First-principles data

BeCd$_3$Se$_2$Te$_2$ (space group Cmm2) | GLLB-SC (remark: doubtful) | harmonic average of the effective mass of holes over crystal directions: 0.613 mₑ
CaOBr (space group C2/m) | DFT (PBEsol) (remark: doubtful: two programs disagree under PBEsol) | harmonic average of the effective mass of holes over crystal directions: 2.026 mₑ
ordered In0.25Ga0.25Al0.5As0.5Sb0.5 (space group No. 3) | MS2 | harmonic average of the effective mass of holes over crystal directions: 0.165 mₑ
Pb$_2$CdS$_2$Se (space group P3m1) | rev-vdW-DF2 | harmonic average of the effective mass of holes over crystal directions: 0.417 mₑ
lead zinc sulfide PbZn$_3$S$_4$ (space group I$\bar{4}$2m) | DFT (r2SCAN) | harmonic average of the effective mass of holes over crystal directions: 0.996 mₑ | highest Gamma-point phonon wavenumber of the calculated cell: 309.8 cm^-1
K2AgOBr (space group P4/mmm) | DFT (r2SCAN) (remark: doubtful) | harmonic average of the effective mass of holes over crystal directions: 1.446 mₑ
Cu3VO3Te (space group R3m) | DFT (PBEsol) | harmonic average of the effective mass of holes over crystal directions: 1.986 mₑ | elastic tensor component C$_{11}$: 59.70 GPa | elastic tensor component C$_{12}$: 66.66 GPa | elastic tensor component C$_{13}$: 35.38 GPa | elastic tensor component C$_{33}$: 43.79 GPa
magnesium zinc oxide MgZn$_5$O$_6$ (space group P31m) | LMBJ | harmonic average of the effective mass of holes over crystal directions: 1.238 mₑ
LiCu3TiTe4 (space group P-43m) | HLE16 | harmonic average of the effective mass of holes over crystal directions: 0.664 mₑ
PrSeF (space group P4/nmm) | mBEEF (remark: doubtful: the gap is so narrow that the bands may be inverted) | harmonic average of the effective mass of holes over crystal directions: 3.264 mₑ
rubidium gold copper selenide Rb$_2$AuCuSe$_2$ (space group C2/m) | TASK (remark: doubtful) | harmonic average of the effective mass of holes over crystal directions: 0.532 mₑ
lithium zinc bromide Li$_2$ZnBr$_4$ (space group P$\bar{4}$2m) | DFT (PBEsol) | harmonic average of the effective mass of holes over crystal directions: 1.154 mₑ | G$_{VRH}$: 5.95 GPa | VRH-averaged elastic modulus E: 15.70 GPa | elastic tensor component C$_{11}$: 19.77 GPa | elastic tensor component C$_{12}$: 8.61 GPa
Al$_5$P$_2$AsSb$_2$ (space group R3m) | DFT-LDA | harmonic average of the effective mass of holes over crystal directions: 0.238 mₑ
Ag$_2$Hg$_4$B$_2$Se$_3$S$_5$ (space group P1) | DFT (r2SCAN) | harmonic average of the effective mass of holes over crystal directions: 0.269 mₑ | highest Gamma-point phonon wavenumber of the calculated cell: 643.2 cm^-1 | AgHg$_2$BS$_4$–AgHg$_2$BSe$_4$ mixing energy (Pmn21 endmembers as reference): -4.338 meV/atom
zinc nickel vanadium oxide ZnNi$_2$V$_2$O$_8$ (space group Cmce) | DFT (PBEsol) | harmonic average of the effective mass of holes over crystal directions: 2.000 mₑ | G$_{VRH}$: 61.61 GPa | VRH-averaged elastic modulus E: 161.0 GPa | highest Gamma-point phonon wavenumber of the calculated cell: 844.7 cm^-1 | maximum local spin moment: 1.489 μ_B | Zn$_3$V$_2$O$_8$–Ni$_3$V$_2$O$_8$ mixing energy (Cmce endmembers as reference): 3.138 meV/atom
K$_4$SSe (space group R$\bar{3}$m) | EV93 (remark: doubtful) | harmonic average of the effective mass of holes over crystal directions: 3.552 mₑ
scandium gallium aluminum phosphide ScGa$_4$AlP$_6$ (space group P3m1) | DFT (r2SCAN) | harmonic average of the effective mass of holes over crystal directions: 0.351 mₑ
indium gallium aluminum phosphide In$_2$Ga$_3$AlP$_6$ (space group Pmm2) | DFT (r2SCAN) | harmonic average of the effective mass of holes over crystal directions: 0.361 mₑ
BaAlGaO4 (space group P1) | DFT (PBEsol) (remark: doubtful) | harmonic average of the effective mass of holes over crystal directions: 5.278 mₑ
GaAl$_2$BAs$_4$ (space group R3m) | r²SCAN+SOC | harmonic average of the effective mass of holes over crystal directions: 0.152 mₑ
CsRb$_2$SbF$_6$ (space group R3) | PBEsol+D3 (remark: doubtful) | harmonic average of the effective mass of holes over crystal directions: 3.617 mₑ
rubidium lithium thorium oxide Rb$_2$Li$_2$ThO$_4$ (space group C2/m) | mBEEF (remark: doubtful) | harmonic average of the effective mass of holes over crystal directions: 3.408 mₑ
LiYAuAl intermetallic (space group F$\bar{4}$3m) | TASK | harmonic average of the effective mass of holes over crystal directions: 0.306 mₑ
LiAuH2 (space group R-3m) | DFT (PBEsol) | harmonic average of the effective mass of holes over crystal directions: 0.100 mₑ